DFT results

When AgTe3 in Im-3m is calculated with r²SCAN+rVV10, the bulk modulus is 60 GPa.
When WC-type molybdenum monocarbide is calculated with r2SCAN, the net moment is 0.00 μB/atom.
We ran G0W0 from r²SCAN (with r²SCAN's spin-orbit coupling added) on BaReN3 in C2/c and found that its computed least direct gap by G0W0 with spin-orbit coupling is 3.14 eV and its computed excess of the least direct gap over the band gap by G0W0 with spin-orbit coupling is 0.13 eV.
When Ag2Al2Se3S in C2 is calculated with HSE06 (remark: with a line 65% as strong at 170 cm⁻¹), the strongest Raman line between 150 and 450 cm⁻¹ in HSE06 is 230 cm⁻¹.